Simulation summary

KLi2F3 in Immm by r²SCAN -> gravimetric capacity from lithium released in the initial oxidation step 244 mAh/g, theoretical Li capacity of the first reduction plateau 244 mAh/g